{"compound": "Ca2Pd6Sn", "space_group": "P-3m1", "method": "PET-MAD-S 1.6 (machine-learned potential)", "E_f [eV atom⁻¹]": -0.61}
{"compound": "Ga5AlPAs2Sb3", "space_group": "No. 8", "method": "mBEEF", "remark": "doubtful: it includes the strain energy of another functional's geometry", "E_f [eV atom⁻¹]": -0.30}
{"compound": "Ru3Ta2La", "space_group": "No. 123", "method": "PBEsol", "E_f [eV atom⁻¹]": -0.30}
{"compound": "SnCd2Zn4O8", "space_group": "No. 139", "method": "LDA", "remark": "doubtful: it includes the strain energy of another functional's geometry", "E_f [eV atom⁻¹]": -1.45}